Computed values

compound  symmetry  method  remark  ΔEf [eV atom⁻¹]  expt.
HfSTe  #156  HSE06+D3(BJ)  doubtful: it includes the strain energy of another functional's geometry  -1.40  -
LaScAl2  P4/mmm  SCAN  -  -0.42  -
Nb3AsS6  #11  r²SCAN  -  -0.86  -
Pt2Co5Al7  #10  HSE  doubtful: it includes the strain energy of another functional's geometry  -0.74  -
MgScZr2  #99  r²SCAN  -  -0.01  -
ZrInSeS  R3m  HSE  doubtful: it includes the strain energy of another functional's geometry  -1.17  -
Y3Pd2Zn  #164  r²SCAN  -  -0.73  -
Zn2SnGeO6  #146  HSE  -  -1.61  -
cubic zinc nitride  -  PET-OMat-S (machine-learned potential)  -  0.07  formation enthalpy = -22.2 kJ/mol (cubic D5_3 type, 298 K)
CoRh3Pt2Al8  #8  r²SCAN  -  -0.90  -
Sc5SeS5  C2/m  GGA-PBEsol  -  -1.98  -
Ge3C2  #44  SevenNet-l3i5 (machine-learned potential)  -  0.46  -
LiZn2GaSe4  I-42m  HSE  -  -0.96  -
Mg5Zn  #187  LDA  doubtful: it includes the strain energy of another functional's geometry  0.04  -
Ti2HgBr4  #12  GGA-PBEsol  -  -1.11  -
SnHgS2  #2  r2SCAN-L  doubtful: it includes the strain energy of another functional's geometry  -0.28  -
BiRhBr6  C2  LDA  doubtful: it includes the strain energy of another functional's geometry  -0.85  -
Mg2Au3Ag4  #12  r2SCAN-L  doubtful: it includes the strain energy of another functional's geometry  -0.23  -
Fe3Co2Pt  #164  GGA-PBEsol  -  0.00  -
MgIrP  #14  r2SCAN+SOC  doubtful: it includes the strain energy of another functional's geometry  -0.67  -
Sc3HfC2Sb2  #156  N12  doubtful: it includes the strain energy of another functional's geometry  -0.73  -
Fe5Co3PtNi  #99  GGA-PBEsol  -  -0.02  -
Sc3In3Sb2Te4  #2  GGA-PBEsol  -  -0.65  -
TaV4Pd  #65  GGA-PBEsol  -  -0.08  -